Computed values

Co2AsTe2 [P6_3/mmc] by DFT (r2SCAN) -> net spin moment 0.00 Bohr magnetons per atom
Pr2Sn3Bi [Cmmm] by DFT (r2SCAN) -> D_calc 7.84 g/cc, decomposition energy (negative if stable) 39 meV/atom, density of states at the Fermi level 0.34 per eV per atom